Calculated properties

amorphous InGaZnO4 (a-InGaZnO4), O atom (neighbours Ga at 1.89 Å (which has 4 O), Zn at 2.05 Å (3 O), In at 2.18 Å (6 O), Zn at 2.23 Å (4 O); 3.64 Å from the defect) at an O vacancy holding one H (charge +1; as H on metal; the missing O was bonded to 2 Ga and 1 Zn; nearest metals Ga at 1.8 Å, Zn at 2.0 Å, Ga at 2.8 Å, Zn at 3.2 Å and In at 3.3 Å) | HSE06 ΔSCF on r2SCAN geometries (remark: not checked against measurements; a learned potential made the glass; without the cell's charged background, about 0.2 eV higher per unit of positive charge) | core-level O 1s binding-energy shift (relative to its element's mean in the defect-free film) 0.36 eV